| formula | space group | theory | remark | average electron effective mass [m_0] |
|---|---|---|---|---|
| Rb₃Sc₃Te₄Se₂ | No. 12 | r2SCAN | doubtful | 0.71 |
| FrCdCl₃ | No. 221 | r2SCAN | - | 0.27 |
| Cs₂SeF₂Cl₄ | No. 139 | PBEsol | - | 0.85 |
| YInSSe | No. 160 | mTASK | - | 0.60 |